Simulation summary

periodic (100) heterostructure of rutile-structured TiO₂ and SnO₂, 1/1 cation-layer stacking, stress-free | r²SCAN+rVV10 (remark: not checked against measurements) | formation energy from 0.5 rutile TiO₂ and 0.5 rutile SnO₂: 53.4 meV per formula unit